DFT results

Q: What does r2SCAN+rVV10 give for the reaction La-O + H2O → La-OH + H-O of one molecule with one La-O bond in LaAlO3 in the amorphous state (at one 2.5 Å bond picked as typical, with the attacked La bonded to 8 O, and the leaving O to 1 Al and 3 La at angles of 92°, 98° and 104° to the bond, with the molecule beside it, before it reacts) (remark: a learned potential made the glass; other bonds change too)?
A: The distance from the attacked La to the leaving O is 2.49 Å, the distance from the attacked La to the molecule's O is 3.67 Å, the distance from the molecule's O to the transferred H is 1.01 Å and the distance from the leaving O to the transferred H is 2.89 Å.

Q: What does HSE06 give for interstitial H near the interface of pseudomorphic Si0.5Ge0.5 on Si(001) (d = 4.2 Å from interface 1 into Si0.5Ge0.5, q = +1: 2 Si neighbours, q = -1: 1 Si neighbours) (remark: one site in one model; this method missed its lab check; includes rebonding)?
A: The mass-weighted displacement ΔQ between the charge states (+1/-1) is 5.7 amu^½ Å.

Q: What does harmonic transition-state theory on RPBE//rev-vdW-DF2 give for the surface reaction Zn(C2H5)2F(ads) + MoO2F(ads) → MoO2(C2H5)F(ads) + Zn(C2H5)F(ads) on Mo(110) (remark: a bond is so stretched that an adsorbate may be little more than its pieces; the barrier may be far too high, as the path may not begin at the reactant's lowest pose; only an estimate, as no saddle converged)?
A: The log10 of the forward rate constant in s⁻¹ (200 °C, per site at unit coverages) is 2.3, the log10 of the forward rate constant in s⁻¹ (300 °C, per site at unit coverages) is 4.2 and the log10 of the forward rate constant in s⁻¹ (400 °C, per site at unit coverages) is 5.6.

Task: estimate the ωB97M-V//ωB97X-D3(BJ) result for gaseous Co(allyl)(CO)2 (name: (allyl)dicarbonylcobalt) (remark: not checked against measurements; the double hybrid and the other functionals disagree).
Answer: vertical ionization energy 6.86 eV, adiabatic ionization energy 6.57 eV and adiabatic electron affinity 0.80 eV